Compound	Space group	Case	Functional	Remark	Result
OsAl	Pm3̄m	freestanding 1.91 nm (110) film, 9-layer slab	PBEsol on rescaled r2SCAN geometries	this method missed its lab check on elements' work functions	WF 4.98 eV
PtAl	P2₁3	freestanding 1.22 nm (100) film, 10-atomic-layer slab, both surfaces Al/Pt-terminated and cut 0.92 Å above the next Al/Pt layer, ordered F adlayer on the top surface at 4.2 atoms/nm²	r²SCAN	this method missed its lab check on elements' work functions	mean work function φ (upper and lower surfaces) 5.61 eV
adlayer of Cp on Al/Cu-terminated θ-CuAl2(101)	-	slab cell with a surface area of 1.88 nm²	rev-vdW-DF2	-	work function Φ at 0.5 nm⁻² 4.41 eV; mean net charge per adsorbate from Bader analysis, coverage 0.5 per nm² -0.62 e; work function Φ at 1.1 nm⁻² 4.29 eV; mean net charge per adsorbate from Bader analysis, coverage 1.1 per nm² -0.62 e; work function Φ at 1.6 nm⁻² 4.20 eV; mean net charge per adsorbate from Bader analysis, coverage 1.6 per nm² -0.63 e
NbSi2	P6222	free-standing 1.76 nm thick (0001) film, 8 atomic layers	PBEsol on rescaled r2SCAN geometries	this method missed its lab check on elements' work functions	WF 4.07 eV
adlayer of Cp on Mo/Si-terminated tetragonal MoSi2(110)	-	slab cell with a surface area of 1.61 nm²	rev-vdW-DF2	the surface itself rearranges; a forced packing, past saturation	work function Φ at 5.6 nm⁻² 4.07 eV; mean net charge per adsorbate from Bader analysis, coverage 5.6 per nm² -0.73 e
nickel monosilicide	Pnma	freestanding 3 nm (010) film, 18 atomic layers thick, top surface covered by an ordered hydrogen overlayer at 3.5 atoms nm⁻²	PBEsol on rescaled r2SCAN geometries	this method missed its lab check on elements' work functions	mean work function φ (upper and lower surfaces) 4.81 eV
initially bare HfN(100), after adsorbing 19.6 F per nm²	-	0.81 nm² cell	rev-vdW-DF2//r2SCAN+rVV10	a rebuilt layer, which a real surface needn't reach; the slab may be too thin	work function (WF) 7.22 eV; work-function difference, modified minus unmodified surface 4.38 eV
IrAl	Pm-3m	free-standing 2 nm diameter [111] nanowire, 122 atoms per repeat, as Al61Ir61	PBEsol on rescaled r2SCAN geometries	this method missed its lab check on elements' work functions	WF 5.00 eV